According to HSE06+D3, HfZrTiSe6 in P312 (+1.5% biaxial strain in the (0001) plane) has an a-axis lattice constant of 6.477 Å, a unit-cell parameter c of 6.233 Å, a ρ of 5.803 g/cm³, a nearest-neighbor distance averaged over all atoms of 2.599 Å, a shortest center-to-vertex distance in the Zr coordination polyhedron of 2.684 Å and a d_max from Zr to its first coordination shell of 2.684 Å.